Formula, System, Functional, Remark, "N 1s BE (vs. E_vac of the adsorbate-free surface, one-point calibration to experiment) [eV]", EB(N 1s) − EB(substrate N 1s) [eV]
clean AlN(10-10), "N atom (in C2H6N; bonded to 2 C, and to Al of the surface) of reacted W(NtBu)2(NMe2)2 (split into C10H24N3W (on Al and N) and C2H6N (on Al)), coverage 0.59 × 10¹⁴ cm⁻²", HSE06 ΔSCF on r2SCAN+rVV10 geometries, "its lab check passed, but had no case like this; other products may be lower", 402.39, 1.27